First-principles data

When the aqueous-phase oxidation of Ge(SiH3)(OH)2-SiH3 (a model cluster for SiGe) with H2O2 at the Ge-Si bond (6 further explicit waters, etchant at 1 mol/L, multistep oxidation) is calculated with ωB97M-V/SMD//B3LYP-D4 (remark: this method missed its lab check; ωB97M-V's barriers for Ge and SiGe are far above those from measured etch rates), the ΔG‡ component at 25 °C from the electronic energy in vacuum is 27.6 kJ mol⁻¹, the implicit solvation contribution to the free energy barrier at 25 °C is -0.3 kJ mol⁻¹, the zero-point energy contribution to the Gibbs free energy of activation at 25 °C is -2.6 kJ mol⁻¹, the thermal enthalpy part of the Gibbs energy barrier at 25 °C is -3.2 kJ mol⁻¹ and the entropy term (-TΔS) of the free energy barrier at 25 °C is 60.7 kJ mol⁻¹.

When the cleavage of the Si–O bond by aqueous HF2⁻ in the SiF3-OSi(OH)F2 cluster model of SiO2 (3 further explicit waters, etchant at 1 mol/L, associative path) is calculated with ωB97M-V/SMD//B3LYP-D4 (remark: this method missed its lab check), the ΔG‡ component at 25 °C from the electronic energy in vacuum is 75.7 kJ mol⁻¹, the implicit solvation contribution to the free energy barrier at 25 °C is -66.7 kJ mol⁻¹, the zero-point energy contribution to the Gibbs free energy of activation at 25 °C is 2.0 kJ mol⁻¹, the thermal enthalpy part of the Gibbs energy barrier at 25 °C is -1.1 kJ mol⁻¹ and the entropy term (-TΔS) of the free energy barrier at 25 °C is 3.3 kJ mol⁻¹.

When the aqueous cleavage of the Ge-N bond of Ge(OH)3-NHGeH3 (a cluster model of germanium oxynitride) by HF with H3O⁺ (3 further explicit waters, etchant at 1 mol/L, its parts already together, associative path) is calculated with ωB97M-V/SMD//B3LYP-D4 (remark: this method missed its lab check), the ΔG‡ component at 25 °C from the electronic energy in vacuum is 101.7 kJ mol⁻¹, the implicit solvation contribution to the free energy barrier at 25 °C is -39.2 kJ mol⁻¹, the zero-point energy contribution to the Gibbs free energy of activation at 25 °C is -6.4 kJ mol⁻¹, the thermal enthalpy part of the Gibbs energy barrier at 25 °C is 0.5 kJ mol⁻¹ and the entropy term (-TΔS) of the free energy barrier at 25 °C is -0.3 kJ mol⁻¹.

We ran ωB97M-V/SMD//B3LYP-D4 on the aqueous cleavage of the Si-H bond of Si(GeH3)2F-H (a cluster model of SiGe) by HF (3 further explicit waters, etchant at 1 mol/L, associative path) (remark: this method missed its lab check) and found that its ΔG‡ component at 25 °C from the electronic energy in vacuum is 40.4 kJ mol⁻¹, its implicit solvation contribution to the free energy barrier at 25 °C is -17.7 kJ mol⁻¹, its zero-point energy contribution to the Gibbs free energy of activation at 25 °C is -6.6 kJ mol⁻¹, its thermal enthalpy part of the Gibbs energy barrier at 25 °C is 2.5 kJ mol⁻¹ and its entropy term (-TΔS) of the free energy barrier at 25 °C is 45.9 kJ mol⁻¹.

When hydrolytic scission, facilitated by aqueous H3PO4, of the silicon–nitrogen bond in SiH(NH2)2-NHSiH3 (a cluster representing hydrogen-rich nitride or polysilazane) (3 further explicit waters, etchant at 1 mol/L, associative path) is calculated with ωB97M-V/SMD//B3LYP-D4 (remark: this method missed its lab check; probably overstates the barrier, as another protonated group would leave first; ωB97M-V's Si-N barriers are far below those from measured etch rates), the ΔG‡ component at 25 °C from the electronic energy in vacuum is 232.0 kJ mol⁻¹, the implicit solvation contribution to the free energy barrier at 25 °C is -163.3 kJ mol⁻¹, the zero-point energy contribution to the Gibbs free energy of activation at 25 °C is -1.1 kJ mol⁻¹, the thermal enthalpy part of the Gibbs energy barrier at 25 °C is -2.7 kJ mol⁻¹ and the entropy term (-TΔS) of the free energy barrier at 25 °C is 3.8 kJ mol⁻¹.

When the Ge–H bond-breaking reaction between the HF2⁻ anion and the Ge model cluster Ge(GeH3)3-H with water as solvent (3 further explicit waters, etchant at 1 mol/L, direct path with no adduct) is calculated with ωB97M-V/SMD//B3LYP-D4 (remark: this method missed its lab check; ωB97M-V's barriers for Ge and SiGe are far above those from measured etch rates), the ΔG‡ component at 25 °C from the electronic energy in vacuum is 42.5 kJ mol⁻¹, the implicit solvation contribution to the free energy barrier at 25 °C is 39.9 kJ mol⁻¹, the zero-point energy contribution to the Gibbs free energy of activation at 25 °C is -0.8 kJ mol⁻¹, the thermal enthalpy part of the Gibbs energy barrier at 25 °C is 3.1 kJ mol⁻¹ and the entropy term (-TΔS) of the free energy barrier at 25 °C is 50.4 kJ mol⁻¹.

When the aqueous cleavage of the Si-C bond of SiF3-CH3 (a cluster model of a low-k organosilicate) by acid hydrolysis with H3O⁺ (1 further explicit water, etchant at 1 mol/L, associative path) is calculated with ωB97M-V/SMD//B3LYP-D4 (remark: this method missed its lab check; with so few waters the separated reactants lie too high, so the etchant seems too reactive), the ΔG‡ component at 25 °C from the electronic energy in vacuum is 129.8 kJ mol⁻¹, the implicit solvation contribution to the free energy barrier at 25 °C is 23.7 kJ mol⁻¹, the zero-point energy contribution to the Gibbs free energy of activation at 25 °C is 4.2 kJ mol⁻¹, the thermal enthalpy part of the Gibbs energy barrier at 25 °C is -0.9 kJ mol⁻¹ and the entropy term (-TΔS) of the free energy barrier at 25 °C is 45.9 kJ mol⁻¹.

When the aqueous-phase attack of the OH⁻ ion that cleaves the Si–N bond of Si(NH2)3-NH2 (a cluster representing silicon nitride) (3 further explicit waters, etchant at 1 mol/L, associative path) is calculated with ωB97M-V/SMD//B3LYP-D4 (remark: this method missed its lab check; ωB97M-V's Si-N barriers are far below those from measured etch rates), the ΔG‡ component at 25 °C from the electronic energy in vacuum is -41.5 kJ mol⁻¹, the implicit solvation contribution to the free energy barrier at 25 °C is 40.2 kJ mol⁻¹, the zero-point energy contribution to the Gibbs free energy of activation at 25 °C is 15.4 kJ mol⁻¹, the thermal enthalpy part of the Gibbs energy barrier at 25 °C is -4.4 kJ mol⁻¹ and the entropy term (-TΔS) of the free energy barrier at 25 °C is 60.7 kJ mol⁻¹.

We ran ωB97M-V/SMD//B3LYP-D4 on the cleavage of the Si–N bond by aqueous OH⁻ in the Si(OH)3-NHSi(CH3)3 cluster model of SiCN (3 further explicit waters, etchant at 1 mol/L, associative path) (remark: this method missed its lab check; ωB97M-V's Si-N barriers are far below those from measured etch rates) and found that its ΔG‡ component at 25 °C from the electronic energy in vacuum is 56.2 kJ mol⁻¹, its implicit solvation contribution to the free energy barrier at 25 °C is -1.1 kJ mol⁻¹, its zero-point energy contribution to the Gibbs free energy of activation at 25 °C is -4.2 kJ mol⁻¹, its thermal enthalpy part of the Gibbs energy barrier at 25 °C is -4.5 kJ mol⁻¹ and its entropy term (-TΔS) of the free energy barrier at 25 °C is 10.0 kJ mol⁻¹.

When the aqueous oxidation of the Ge-Si bond of GeH-Si at a corner of a ten-atom cage cut from silicon and capped with H, as on a (111) face, with Si elsewhere (a cluster model of SiGe) by HO2⁻ (3 further explicit waters, etchant at 1 mol/L, multistep oxidation) is calculated with ωB97M-V/SMD//B3LYP-D4 (remark: this method missed its lab check; ωB97M-V's barriers for Ge and SiGe are far above those from measured etch rates), the ΔG‡ component at 25 °C from the electronic energy in vacuum is -125.7 kJ mol⁻¹, the implicit solvation contribution to the free energy barrier at 25 °C is 112.6 kJ mol⁻¹, the zero-point energy contribution to the Gibbs free energy of activation at 25 °C is 3.8 kJ mol⁻¹, the thermal enthalpy part of the Gibbs energy barrier at 25 °C is 2.0 kJ mol⁻¹ and the entropy term (-TΔS) of the free energy barrier at 25 °C is 50.7 kJ mol⁻¹.

We ran ωB97M-V/SMD//B3LYP-D4 on the splitting of the Si(OH)3-OB(OH)2 cluster (borosilicate glass model) at its Si-O linkage by HF with H3O⁺ participation in aqueous medium (3 further explicit waters, etchant at 1 mol/L, its parts already together, associative path) (remark: this method missed its lab check) and found that its ΔG‡ component at 25 °C from the electronic energy in vacuum is -96.9 kJ mol⁻¹, its implicit solvation contribution to the free energy barrier at 25 °C is 89.8 kJ mol⁻¹, its zero-point energy contribution to the Gibbs free energy of activation at 25 °C is 9.9 kJ mol⁻¹, its thermal enthalpy part of the Gibbs energy barrier at 25 °C is -1.2 kJ mol⁻¹ and its entropy term (-TΔS) of the free energy barrier at 25 °C is 55.4 kJ mol⁻¹.

We ran ωB97M-V/SMD//B3LYP-D4 on acid attack by aqueous H3O⁺ on the silicon nitride model cluster Si(NH2)3-N(SiH3)2 with hydrolysis of its Si–N bond (3 further explicit waters, etchant at 1 mol/L, associative path) (remark: this method missed its lab check; probably overstates the barrier, as another protonated group would leave first; ωB97M-V's Si-N barriers are far below those from measured etch rates) and found that its ΔG‡ component at 25 °C from the electronic energy in vacuum is 58.8 kJ mol⁻¹, its implicit solvation contribution to the free energy barrier at 25 °C is 24.3 kJ mol⁻¹, its zero-point energy contribution to the Gibbs free energy of activation at 25 °C is -10.1 kJ mol⁻¹, its thermal enthalpy part of the Gibbs energy barrier at 25 °C is -4.6 kJ mol⁻¹ and its entropy term (-TΔS) of the free energy barrier at 25 °C is 11.8 kJ mol⁻¹.

We ran ωB97M-V/SMD//B3LYP-D4 on the cleavage of the Ge–Si bond by aqueous OH⁻ in the GeH(SiH3)(OH)-SiH3 cluster model of SiGe (3 further explicit waters, etchant at 1 mol/L, associative path) (remark: this method missed its lab check; ωB97M-V's barriers for Ge and SiGe are far above those from measured etch rates) and found that its ΔG‡ component at 25 °C from the electronic energy in vacuum is -24.6 kJ mol⁻¹, its implicit solvation contribution to the free energy barrier at 25 °C is 61.8 kJ mol⁻¹, its zero-point energy contribution to the Gibbs free energy of activation at 25 °C is -3.4 kJ mol⁻¹, its thermal enthalpy part of the Gibbs energy barrier at 25 °C is 0.2 kJ mol⁻¹ and its entropy term (-TΔS) of the free energy barrier at 25 °C is 50.8 kJ mol⁻¹.

When the breaking of the Si–C bond in Si(OH)3-CH2SiH3 (model cluster for SiC or SiCO) by aqueous HF (2 further explicit waters, etchant at 1 mol/L, dissociative path) is calculated with ωB97M-V/SMD//B3LYP-D4 (remark: this method missed its lab check), the ΔG‡ component at 25 °C from the electronic energy in vacuum is 86.7 kJ mol⁻¹, the implicit solvation contribution to the free energy barrier at 25 °C is 23.7 kJ mol⁻¹, the zero-point energy contribution to the Gibbs free energy of activation at 25 °C is 1.3 kJ mol⁻¹, the thermal enthalpy part of the Gibbs energy barrier at 25 °C is -0.8 kJ mol⁻¹ and the entropy term (-TΔS) of the free energy barrier at 25 °C is 49.4 kJ mol⁻¹.

We ran ωB97M-V/SMD//B3LYP-D4 on the aqueous cleavage of the Ge-O bond of GeH3-OH by HF (3 further explicit waters, etchant at 1 mol/L, associative path) (remark: this method missed its lab check) and found that its ΔG‡ component at 25 °C from the electronic energy in vacuum is 45.3 kJ mol⁻¹, its implicit solvation contribution to the free energy barrier at 25 °C is -30.2 kJ mol⁻¹, its zero-point energy contribution to the Gibbs free energy of activation at 25 °C is 5.9 kJ mol⁻¹, its thermal enthalpy part of the Gibbs energy barrier at 25 °C is -0.5 kJ mol⁻¹ and its entropy term (-TΔS) of the free energy barrier at 25 °C is 45.2 kJ mol⁻¹.

When the Si–C bond-breaking reaction of Si(OH)3-CH2SiH3 (a cluster modeling SiC or SiCO) with HF2⁻ in water (1 further explicit water, etchant at 1 mol/L, associative path) is calculated with ωB97M-V/SMD//B3LYP-D4 (remark: this method missed its lab check; B3LYP-D4 and ωB97M-V disagree, so the saddle may be misplaced; with so few waters the separated reactants lie too high, so the etchant seems too reactive), the ΔG‡ component at 25 °C from the electronic energy in vacuum is -4.8 kJ mol⁻¹, the implicit solvation contribution to the free energy barrier at 25 °C is 84.8 kJ mol⁻¹, the zero-point energy contribution to the Gibbs free energy of activation at 25 °C is 4.7 kJ mol⁻¹, the thermal enthalpy part of the Gibbs energy barrier at 25 °C is -0.1 kJ mol⁻¹ and the entropy term (-TΔS) of the free energy barrier at 25 °C is 50.4 kJ mol⁻¹.

When hydrolysis of the Si–O bond in the SiO2 cluster model Si(OH)3-OSiH3 by H2O in aqueous solution (1 further explicit water, in pure water, associative path) is calculated with ωB97M-V/SMD//B3LYP-D4 (remark: this method missed its lab check), the ΔG‡ component at 25 °C from the electronic energy in vacuum is 58.2 kJ mol⁻¹, the implicit solvation contribution to the free energy barrier at 25 °C is -3.6 kJ mol⁻¹, the zero-point energy contribution to the Gibbs free energy of activation at 25 °C is 11.1 kJ mol⁻¹, the thermal enthalpy part of the Gibbs energy barrier at 25 °C is -8.9 kJ mol⁻¹ and the entropy term (-TΔS) of the free energy barrier at 25 °C is 55.8 kJ mol⁻¹.

We ran ωB97M-V/SMD//B3LYP-D4 on the aqueous cleavage of the B-O bond of B(OH)2-OB(OH)2 (a cluster model of B2O3) by water (helped by H3PO4) (3 further explicit waters, etchant at 1 mol/L, associative path) (remark: this method missed its lab check) and found that its ΔG‡ component at 25 °C from the electronic energy in vacuum is -46.0 kJ mol⁻¹, its implicit solvation contribution to the free energy barrier at 25 °C is 43.2 kJ mol⁻¹, its zero-point energy contribution to the Gibbs free energy of activation at 25 °C is -9.2 kJ mol⁻¹, its thermal enthalpy part of the Gibbs energy barrier at 25 °C is -2.2 kJ mol⁻¹ and its entropy term (-TΔS) of the free energy barrier at 25 °C is 58.2 kJ mol⁻¹.

When the aqueous oxidation of the Si-H bond of Si(OSiH3)3-H (a cluster model of silicon's native oxide) by H2O2 (3 further explicit waters, etchant at 1 mol/L, multistep oxidation) is calculated with ωB97M-V/SMD//B3LYP-D4 (remark: this method missed its lab check), the ΔG‡ component at 25 °C from the electronic energy in vacuum is 48.1 kJ mol⁻¹, the implicit solvation contribution to the free energy barrier at 25 °C is 24.0 kJ mol⁻¹, the zero-point energy contribution to the Gibbs free energy of activation at 25 °C is -2.2 kJ mol⁻¹, the thermal enthalpy part of the Gibbs energy barrier at 25 °C is -3.2 kJ mol⁻¹ and the entropy term (-TΔS) of the free energy barrier at 25 °C is 62.1 kJ mol⁻¹.

We ran ωB97M-V/SMD//B3LYP-D4 on Si–Ge bond cleavage in Si(GeH3)3-GeH3 (a cluster model of SiGe) by HF in aqueous solution (3 further explicit waters, etchant at 1 mol/L, associative path) (remark: this method missed its lab check; rough, as its top isn't a saddle; ωB97M-V's barriers for Ge and SiGe are far above those from measured etch rates) and found that its ΔG‡ component at 25 °C from the electronic energy in vacuum is 132.0 kJ mol⁻¹, its implicit solvation contribution to the free energy barrier at 25 °C is -60.7 kJ mol⁻¹, its zero-point energy contribution to the Gibbs free energy of activation at 25 °C is -0.4 kJ mol⁻¹, its thermal enthalpy part of the Gibbs energy barrier at 25 °C is 0.3 kJ mol⁻¹ and its entropy term (-TΔS) of the free energy barrier at 25 °C is 52.0 kJ mol⁻¹.

We ran ωB97M-V/SMD//B3LYP-D4 on the aqueous cleavage of the Al-O bond of Al(OH)2(H2O)-OSi(OH)3 (a cluster model of a silicate of Al) by F⁻ (3 further explicit waters, etchant at 1 mol/L, a path on which the metal first binds the new group) (remark: this method missed its lab check; the metal has fewer neighbors than in many solids, so may react far more easily than its film; the metal may hold too few waters; ωB97M-V's barriers on metals are below measured ones; forms with a further bridge, which can be much lower, were left out) and found that its ΔG‡ component at 25 °C from the electronic energy in vacuum is 67.9 kJ mol⁻¹, its implicit solvation contribution to the free energy barrier at 25 °C is -1.1 kJ mol⁻¹, its zero-point energy contribution to the Gibbs free energy of activation at 25 °C is -5.8 kJ mol⁻¹, its thermal enthalpy part of the Gibbs energy barrier at 25 °C is -6.1 kJ mol⁻¹ and its entropy term (-TΔS) of the free energy barrier at 25 °C is 12.7 kJ mol⁻¹.

When the breaking of the silicon-silicon bond in Si(SiH3)2F-SiH3 (a molecular model of silicon) by the F⁻ ion in water (3 further explicit waters, etchant at 1 mol/L, associative path) is calculated with ωB97M-V/SMD//B3LYP-D4 (remark: this method missed its lab check), the ΔG‡ component at 25 °C from the electronic energy in vacuum is -53.0 kJ mol⁻¹, the implicit solvation contribution to the free energy barrier at 25 °C is 68.9 kJ mol⁻¹, the zero-point energy contribution to the Gibbs free energy of activation at 25 °C is -1.5 kJ mol⁻¹, the thermal enthalpy part of the Gibbs energy barrier at 25 °C is -2.7 kJ mol⁻¹ and the entropy term (-TΔS) of the free energy barrier at 25 °C is 60.0 kJ mol⁻¹.

We ran ωB97M-V/SMD//B3LYP-D4 on the aqueous cleavage of the Si-C bond of Si(OH)3-CH2SiH3 (a cluster model of SiC or SiCO) by OH⁻ (4 further explicit waters, etchant at 1 mol/L, associative path) (remark: this method missed its lab check; B3LYP-D4 and ωB97M-V disagree, so the saddle may be misplaced) and found that its ΔG‡ component at 25 °C from the electronic energy in vacuum is 67.7 kJ mol⁻¹, its implicit solvation contribution to the free energy barrier at 25 °C is 33.1 kJ mol⁻¹, its zero-point energy contribution to the Gibbs free energy of activation at 25 °C is -1.9 kJ mol⁻¹, its thermal enthalpy part of the Gibbs energy barrier at 25 °C is -2.8 kJ mol⁻¹ and its entropy term (-TΔS) of the free energy barrier at 25 °C is 8.4 kJ mol⁻¹.

When the aqueous cleavage of the Si-C bond of Si(OH)3-CH2NH2 (a cluster model of a low-k film, as made or after a plasma) by water (3 further explicit waters, in pure water, associative path) is calculated with ωB97M-V/SMD//B3LYP-D4 (remark: this method missed its lab check), the ΔG‡ component at 25 °C from the electronic energy in vacuum is 69.5 kJ mol⁻¹, the implicit solvation contribution to the free energy barrier at 25 °C is -27.0 kJ mol⁻¹, the zero-point energy contribution to the Gibbs free energy of activation at 25 °C is 12.7 kJ mol⁻¹, the thermal enthalpy part of the Gibbs energy barrier at 25 °C is -2.9 kJ mol⁻¹ and the entropy term (-TΔS) of the free energy barrier at 25 °C is 48.4 kJ mol⁻¹.

When the aqueous cleavage of the Si-O bond of SiF-O at a corner of the cube Si8O12, whose other corners bear H (a cluster model of SiO2) by H3PO4 (3 further explicit waters, etchant at 1 mol/L, associative path) is calculated with ωB97M-V/SMD//B3LYP-D4 (remark: this method missed its lab check), the ΔG‡ component at 25 °C from the electronic energy in vacuum is -69.5 kJ mol⁻¹, the implicit solvation contribution to the free energy barrier at 25 °C is 80.6 kJ mol⁻¹, the zero-point energy contribution to the Gibbs free energy of activation at 25 °C is 2.3 kJ mol⁻¹, the thermal enthalpy part of the Gibbs energy barrier at 25 °C is -3.5 kJ mol⁻¹ and the entropy term (-TΔS) of the free energy barrier at 25 °C is 67.9 kJ mol⁻¹.

When hydrolytic cleavage of the silicon–carbon bond of the low-k organosilicate model compound Si(OH)3-CH3 by H3O⁺ in aqueous acid (3 further explicit waters, etchant at 1 mol/L, dissociative path) is calculated with ωB97M-V/SMD//B3LYP-D4 (remark: this method missed its lab check; probably too high, as the hydronium must stay beside the bond), the ΔG‡ component at 25 °C from the electronic energy in vacuum is 70.0 kJ mol⁻¹, the implicit solvation contribution to the free energy barrier at 25 °C is 46.3 kJ mol⁻¹, the zero-point energy contribution to the Gibbs free energy of activation at 25 °C is 3.3 kJ mol⁻¹, the thermal enthalpy part of the Gibbs energy barrier at 25 °C is -5.1 kJ mol⁻¹ and the entropy term (-TΔS) of the free energy barrier at 25 °C is 62.6 kJ mol⁻¹.

We ran ωB97M-V/SMD//B3LYP-D4 on the breaking of the Si-O bond in a cluster model of SiO2, Si(OH)3-OSi(OH)3, on reaction with F⁻ in the aqueous phase (4 further explicit waters, etchant at 1 mol/L, associative path) (remark: this method missed its lab check) and found that its ΔG‡ component at 25 °C from the electronic energy in vacuum is 23.7 kJ mol⁻¹, its implicit solvation contribution to the free energy barrier at 25 °C is 24.5 kJ mol⁻¹, its zero-point energy contribution to the Gibbs free energy of activation at 25 °C is 3.8 kJ mol⁻¹, its thermal enthalpy part of the Gibbs energy barrier at 25 °C is -2.7 kJ mol⁻¹ and its entropy term (-TΔS) of the free energy barrier at 25 °C is 6.2 kJ mol⁻¹.

When the wet-etch reaction in which aqueous HF2⁻ breaks the Si-Si bond of silicon modeled as a Si(SiH3)F2-SiH3 cluster (3 further explicit waters, etchant at 1 mol/L, associative path) is calculated with ωB97M-V/SMD//B3LYP-D4 (remark: this method missed its lab check), the ΔG‡ component at 25 °C from the electronic energy in vacuum is 109.2 kJ mol⁻¹, the implicit solvation contribution to the free energy barrier at 25 °C is -61.7 kJ mol⁻¹, the zero-point energy contribution to the Gibbs free energy of activation at 25 °C is 2.1 kJ mol⁻¹, the thermal enthalpy part of the Gibbs energy barrier at 25 °C is -4.7 kJ mol⁻¹ and the entropy term (-TΔS) of the free energy barrier at 25 °C is 11.4 kJ mol⁻¹.

We ran ωB97M-V/SMD//B3LYP-D4 on the breaking of the silicon–germanium bond of Si(OSiH3)(GeH3)2-GeH3, a cluster mimicking SiGe covered by its native oxide, by the HF2⁻ ion in water (3 further explicit waters, etchant at 1 mol/L, associative path) (remark: this method missed its lab check; rough, as its top isn't a saddle; ωB97M-V's barriers for Ge and SiGe are far above those from measured etch rates) and found that its ΔG‡ component at 25 °C from the electronic energy in vacuum is -71.1 kJ mol⁻¹, its implicit solvation contribution to the free energy barrier at 25 °C is 62.8 kJ mol⁻¹, its zero-point energy contribution to the Gibbs free energy of activation at 25 °C is 6.5 kJ mol⁻¹, its thermal enthalpy part of the Gibbs energy barrier at 25 °C is -0.4 kJ mol⁻¹ and its entropy term (-TΔS) of the free energy barrier at 25 °C is 57.8 kJ mol⁻¹.

When the aqueous-phase attack of the H2PO4⁻ ion that cleaves the Si–N bond of Si(NH2)2F-NHSiH3 (a cluster representing silicon nitride) (3 further explicit waters, etchant at 1 mol/L, associative path) is calculated with ωB97M-V/SMD//B3LYP-D4 (remark: this method missed its lab check; probably overstates the barrier, as another protonated group would leave first; rough, as its top isn't a saddle; ωB97M-V's Si-N barriers are far below those from measured etch rates), the ΔG‡ component at 25 °C from the electronic energy in vacuum is 172.5 kJ mol⁻¹, the implicit solvation contribution to the free energy barrier at 25 °C is -103.9 kJ mol⁻¹, the zero-point energy contribution to the Gibbs free energy of activation at 25 °C is -12.7 kJ mol⁻¹, the thermal enthalpy part of the Gibbs energy barrier at 25 °C is 3.2 kJ mol⁻¹ and the entropy term (-TΔS) of the free energy barrier at 25 °C is -9.7 kJ mol⁻¹.

When the cleavage of the Ga–O bond by aqueous HF2⁻ in the Ga(OH)F(H2O)-OGa(OH)2(H2O) cluster model of Ga2O3 (3 further explicit waters, etchant at 1 mol/L, a path on which the metal first binds the new group) is calculated with ωB97M-V/SMD//B3LYP-D4 (remark: this method missed its lab check; the metal has fewer neighbors than in many solids, so may react far more easily than its film; the metal may hold too few waters; ωB97M-V's barriers on metals are below measured ones; forms with a further bridge, which can be much lower, were left out), the ΔG‡ component at 25 °C from the electronic energy in vacuum is -17.2 kJ mol⁻¹, the implicit solvation contribution to the free energy barrier at 25 °C is 52.5 kJ mol⁻¹, the zero-point energy contribution to the Gibbs free energy of activation at 25 °C is -0.5 kJ mol⁻¹, the thermal enthalpy part of the Gibbs energy barrier at 25 °C is -3.7 kJ mol⁻¹ and the entropy term (-TΔS) of the free energy barrier at 25 °C is 6.7 kJ mol⁻¹.

When the wet-etch step in which H3PO4 in water breaks the Si-O bond of SiF3-OGe(OH)3 (cluster model of the oxide formed on SiGe) (3 further explicit waters, etchant at 1 mol/L, associative path) is calculated with ωB97M-V/SMD//B3LYP-D4 (remark: this method missed its lab check), the ΔG‡ component at 25 °C from the electronic energy in vacuum is -102.3 kJ mol⁻¹, the implicit solvation contribution to the free energy barrier at 25 °C is 61.7 kJ mol⁻¹, the zero-point energy contribution to the Gibbs free energy of activation at 25 °C is 10.5 kJ mol⁻¹, the thermal enthalpy part of the Gibbs energy barrier at 25 °C is -7.1 kJ mol⁻¹ and the entropy term (-TΔS) of the free energy barrier at 25 °C is 74.0 kJ mol⁻¹.